Computed values

* TiRuAl2 in F-43m: r²SCAN distance to the next valence band 0.00 eV
* CaAgTeF in P4/nmm: r²SCAN distance to the next valence band 0.00 eV
* SnCs6Cl8 in R-3: r²SCAN+rVV10 distance to the next valence band 1.17 eV
* Cs3NdSm2Te6 in C2/m: r²SCAN+rVV10 distance to the next valence band 0.00 eV
* NH4NaLi2S2O8 in C2: r²SCAN distance to the next valence band 0.01 eV
* Zn2PbK2S4 in C2/m: r²SCAN+rVV10 distance to the next valence band 0.96 eV
* W2BaTeO9 in P21: r²SCAN distance to the next valence band 0.07 eV
* AgBr2Cl in Cm: r²SCAN+rVV10 distance to the next valence band 0.78 eV
* GaHg2CuS4 in I-4: r²SCAN distance to the next valence band 0.00 eV
* SrAsH in R3m: r²SCAN distance to the next valence band 0.00 eV
* Al2SrO4 in Ama2: r²SCAN distance to the next valence band 0.14 eV
* CdBiLiF6 in P-31c: r²SCAN distance to the next valence band 0.43 eV
* SrPbCr2O8 in P-3m1: r²SCAN distance to the next valence band 0.58 eV
* C16H15NO2S in P-1: r²SCAN+rVV10 distance to the next valence band 0.17 eV
* ordered Na0.375Li0.625Cl in R-3m: r²SCAN distance to the next valence band 0.00 eV
* CsTl(HF2)2 in I422: r²SCAN distance to the next valence band 1.31 eV
* Ba4AsPCl2 in P2/m: r²SCAN+rVV10 distance to the next valence band 0.01 eV
* Tl2NaSbCl6 in P21/c: r²SCAN+rVV10 distance to the next valence band 0.00 eV
* ScPdCuO4 in Imma: r²SCAN distance to the next valence band 0.00 eV
* RuY6I10 in P-1: r²SCAN+rVV10 distance to the next valence band 0.06 eV
* C20H18CdN8O10 in P-1: r²SCAN+rVV10 distance to the next valence band 0.11 eV
* ZrMgBa2Se5 in Cmc21: r²SCAN+rVV10 distance to the next valence band 0.03 eV
* DyHoCBr2 in P3m1: r²SCAN+rVV10 distance to the next valence band 0.00 eV
* Tl5AtF8 in I-4: r²SCAN distance to the next valence band 0.46 eV